We ran B2GP-PLYP-D3(BJ)//ωB97X-D3(BJ) on the unimolecular decomposition of CBr2I(g) to CBrI(g) and Br(g) (remark: not checked against measurements) and found that its bond strength (BDE, 0 K) is 2.45 eV.
We ran r2SCAN-D4//ωB97X-D3(BJ) on the gas-phase dissociation MoCp2(OMe)2 → MoCp(OMe)2 + Cp (remark: not checked against measurements) and found that its bond strength (BDE, 0 K) is 2.27 eV.
When gas-phase BeF homolysis to Be and F is calculated with ωB97M-V//ωB97X-D3(BJ) (remark: not checked against measurements), the bond strength (BDE, 0 K) is 5.68 eV.
When the gas-phase dissociation Mo(iPr)F5 → Mo(iPr)F4 + F is calculated with r2SCAN-D4//ωB97X-D3(BJ) (remark: not checked against measurements), the bond strength (BDE, 0 K) is 3.78 eV.
When the gas-phase dissociation Ti(OMe)3(SMe) → Ti(OMe)3 + SMe is calculated with B2GP-PLYP-D3(BJ)//ωB97X-D3(BJ) (remark: not checked against measurements), the bond strength (BDE, 0 K) is 3.03 eV.
When the gas-phase dissociation SiFBr2I → SiFBr2 + I is calculated with r2SCAN-D4//ωB97X-D3(BJ) (remark: not checked against measurements), the bond strength (BDE, 0 K) is 2.99 eV.
When the gas-phase dissociation CrO2(OH)2 → CrO(OH)2 + O is calculated with B2GP-PLYP-D3(BJ)//ωB97X-D3(BJ) (remark: not checked against measurements; the double hybrid and the other functionals disagree; spin-contaminated), the bond strength (BDE, 0 K) is 6.02 eV.
We ran PBE0-D3(BJ)//ωB97X-D3(BJ) on the gas-phase dissociation Zn(MeCp) → Zn + MeCp (remark: not checked against measurements) and found that its bond strength (BDE, 0 K) is 0.58 eV.
We ran ωB97M-V//ωB97X-D3(BJ) on the gas-phase dissociation pyrrole → C4H4N (SMILES C1=C[N]C=C1) + H (remark: not checked against measurements) and found that its bond strength (BDE, 0 K) is 4.04 eV.
We ran ωB97M-V//ωB97X-D3(BJ) on the unimolecular decomposition of RhF6(g) to RhF5(g) and F(g) (remark: not checked against measurements; far from the other functionals) and found that its bond strength (BDE, 0 K) is 1.60 eV.
When the gas-phase dissociation Ni(EtCp)(OH) → Ni(OH) + EtCp is calculated with r2SCAN-D4//ωB97X-D3(BJ) (remark: not checked against measurements), the bond strength (BDE, 0 K) is 3.63 eV.
We ran B2GP-PLYP-D3(BJ)//ωB97X-D3(BJ) on the gas-phase dissociation InH3(NMe3) → InH3 + NMe3 (remark: not checked against measurements) and found that its bond strength (BDE, 0 K) is 0.99 eV.